Simulation summary

tetragonal BiNbO4 (bismuth niobate) [I4_1/amd] by r²SCAN+rVV10 => formation energy per atom -2.21 eV atom⁻¹
monoclinic Hg3O4Tl2 [C2/c] by r²SCAN+rVV10 => formation energy per atom -0.50 eV atom⁻¹
trigonal Cs2HgPt [P-3m1] by GGA-PBE => formation energy per atom -0.20 eV atom⁻¹
rhombohedral CsPF6 (cesium hexafluorophosphate) [R-3] by r²SCAN => formation energy per atom -3.05 eV atom⁻¹ [lab value: CsPF6 (Fm-3m): formation enthalpy -2379 kJ/mol (298 K)]
RbSc(SO4)2 [P-3m1] by r²SCAN => formation energy per atom -2.21 eV atom⁻¹
hexagonal Cr2Na5Nb3O10 [P-6m2] by r²SCAN => formation energy per atom -2.38 eV atom⁻¹
cubic Mg3Zr [Pm-3m] by r²SCAN => formation energy per atom 0.03 eV atom⁻¹
KNaY2Se4 [R-3m] by r²SCAN+rVV10 => formation energy per atom -2.03 eV atom⁻¹
tetragonal CsMnSb [P4/nmm] by r²SCAN => formation energy per atom -0.53 eV atom⁻¹
monoclinic CaCl5CsZn [C2/c] by r²SCAN+rVV10 => formation energy per atom -2.18 eV atom⁻¹
Hf2Co11 [P-1] by r²SCAN => formation energy per atom 0.00 eV atom⁻¹
hexagonal Au3KZn2 [P6/mmm] by r²SCAN => formation energy per atom -0.29 eV atom⁻¹
orthorhombic Al2Ba3Ge3 [Fdd2] by r²SCAN => formation energy per atom -0.55 eV atom⁻¹
triclinic B5LiOsTa3 [P-1] by GGA-PBE => formation energy per atom -0.49 eV atom⁻¹
Na2Pd2Sn [R-3m] by r²SCAN => formation energy per atom -0.33 eV atom⁻¹
cubic double perovskite lead scandium tantalate by HSE => formation energy per atom -2.39 eV atom⁻¹
triclinic Cl6K3Si [P-1] by r²SCAN+rVV10 => formation energy per atom -1.88 eV atom⁻¹
HfCo2Zn [Fm-3m] by r²SCAN => formation energy per atom -0.25 eV atom⁻¹
cubic EuS4Sr3 [Pm-3m] by GGA-PBE => formation energy per atom -2.16 eV atom⁻¹
CoVO3 [Cc] by r²SCAN+U => formation energy per atom -1.96 eV atom⁻¹
monoclinic N3PW [C2/c] by r²SCAN => formation energy per atom -0.51 eV atom⁻¹
KBeF3 [Pbcm] by r²SCAN+rVV10 => formation energy per atom -3.41 eV atom⁻¹
elpasolite K2LiScF6 [Fm-3m] by r²SCAN0 => formation energy per atom -3.70 eV atom⁻¹
orthorhombic F7KTeXe [Cmcm] by r²SCAN => formation energy per atom -2.11 eV atom⁻¹